Calculated properties

r²SCAN+rVV10 run on amorphous ZrSiO4, reaction Zr-O + NH3 → Zr-NH2 + H-O of one molecule with one Zr-O bond, at one 1.99 Å bond picked as typical, with the attacked Zr bonded to 6 O, and the leaving O to 3 Zr at angles of 107° and 119° to the bond (remark: a learned potential made the glass; other bonds change too) finished: zero-point correction ΔE_ZPE for the intact molecule adjacent to the bond before reaction (vs. isolated molecule and pristine glass) = 0.15 eV
PBEsol ΔSCF on r²SCAN+rVV10 geometries run on bare In0.5Ga0.5As(110) surface, O atom (bonded to H and O) of intact adsorbed H2O2, coverage 0.69 per nm² (remark: its lab check passed, but had no case like this; the alloy is an ordered stand-in; at best metastable, as a reacted form is lower; less sure, as electrons probably drifted into a level that the hole pulls down) finished: binding energy Eb of the oxygen 1s level with respect to the vacuum level of the surface without adsorbates (calibrated to one measured line) = 537.51 eV
RPBE//rev-vdW-DF2 run on IrF6 adsorbed on Ir(111) already carrying 21.3 B adatoms per square nanometre, 1.03 nm² cell (remark: the same calculation in rev-vdW-DF2 missed its lab check on clean surfaces; the surface itself rearranges; an adsorbed state may be short-lived; the search may have missed a lower arrangement of the layer) finished: surface binding energy of the adsorbate, Eb (negative if bound) = -3.81 eV, change in E_ads with respect to the pristine surface (positive = less strongly bound) = -2.60 eV
r²SCAN + transition-state theory run on interstitial N2 in a-InGaZnO with In:Ga:Zn = 1:3:2, mean over sites beside voids (remark: a learned potential made the glass; not checked against measurements; a lower hop is often missed; one hop doesn't show how mobile it is) finished: log₁₀(k/s⁻¹) of the lowest-barrier N2 migration hop at 100 °C, q = 0 = -12.9, log₁₀(k/s⁻¹) of the lowest-barrier N2 migration hop at 250 °C, q = 0 = -5.6, log₁₀(k/s⁻¹) of the lowest-barrier N2 migration hop at 400 °C, q = 0 = -1.5
hybrid DFT (HSE06) run on rhombohedral Bi3SbTe6 [R-3m, #166], interstitial Ar atom, an ordered alloy, with the pure elements as reservoirs (remark: a lower state may be missing; the guest may have taken a host atom's site; not checked against measurements) finished: formation energy in the +4 charge state with the Fermi level at the valence band maximum = 2.00 eV
RPBE on rescaled PBEsol geometries run on cubic Al [Fm-3m, #225], O adatom on the (111) surface, unreconstructed, with the B step (close-packed, with a triangular microfacet), on the vicinal (332) surface with terraces 13.1 Å wide, one O per 8.5 Å of step, with O at the step, in an fcc hollow, bonded to 2 Al of the terrace and 1 Al of the step's foot (remark: not checked against measurements) finished: energy relative to the most stable terrace site = 0.11 eV
r²SCAN+rVV10 run on orthorhombic Pca2₁ ZrO2, (011) film at +1% biaxial strain, uniform polarization reversal through the tetragonal structure finished: average anion displacement relative to the cations = 0.558 Å, path-averaged Z* per anion = -1.96 e
r²SCAN+rVV10 run on Zr2Al2O7 with an amorphous structure, one Kr atom, at one cell's bottleneck, centred 0.98 Å from the nearest atom of the undisturbed glass, closest contact Kr to O 2.47 Å, at the transition state (remark: a learned potential made the glass; bonds of the glass change; what the saddle joins is unconfirmed; the barrier is only a lower bound for its path; a lower path may be missing) finished: harmonic vibrational frequency of the guest's highest mode with the glass atoms frozen = 220 cm-1, 2nd highest harmonic frequency of the guest (host atoms fixed) = 220 cm-1
HSE06 ΔSCF run on amorphous SiO2 with a monoclinic HfO2(001) overlayer, O atom (bonded to 1 Si at 1.67 Å and 2 Hf at 2.12 to 2.31 Å; 5.3 Å from the defect's centre; 0.5 Å into the monoclinic HfO2 from the interface) at an O vacancy (charge 0; 1.9 Å into the amorphous SiO2 from the interface) in a stack (remark: atoms' shifts narrowly missed their lab check; one small model of the interface) finished: shift in the oxygen 1s binding energy from its average in the interior of the monoclinic HfO2 in the structure without the defect = 0.97 eV
r²SCAN on r²SCAN+rVV10 geometries run on HfO2(-111) (monoclinic, fluorinated, F coverage 18.3 nm⁻²), surface F atom (bonded to 2 Hf; 0.2 Å below the adsorbate-free surface's top heavy atom; one of 3 alike) beside intact adsorbed SiH(NMe2)3, coverage 0.76 per nm² (remark: the surface is metastable, as it has a lower form; a bond of the surface opens) finished: Bader charge on F in the ground state = -0.76 e, net Bader charge of the core-ionized fluorine atom, core-hole charge included = -0.01 e, initial-state F 1s CLS range over like atoms (max − min) = 0.50 eV
ωB97M-V//r²SCAN+rVV10 run on hydroxylated (0001) slab of hexagonal La2O3 bearing 10.0 OH per square nanometer of surface, reaction OH* + HCOOH → O2CH* + H2O (surface group's replacement), 1.20 nm² cell (remark: not checked against measurements; no saddle was found; the product isn't quite the equation's) finished: Ea,overall incl. desorption (largest energy increase from any state to a later one) = 0.26 eV
RPBE//rev-vdW-DF2 run on reaction Ru(C2H5)Cp(CO)2* → Ru(C2H4)Cp(CO)2* + H* on CO-precovered Ru(0001) (7.5 nm⁻²), 1.59 nm² cell finished: ETS relative to the gas-phase reactant = 2.86 eV, ΔΔE_TS (covered − clean, each vs. gas phase) = 2.22 eV